Li2Ni2TiO5 [Cm]
functional: r²SCAN+U
density: 4.77 g/cm³
energy above competing phases: 60 meV/atom

orthorhombic AlHTe [Pmn2₁, orthorhombic]
functional: an optimally tuned hybrid (PBE-based, with a spin-orbit correction)
calculated excess of the least direct gap over the band gap, by the optimally tuned hybrid: 0.04 eV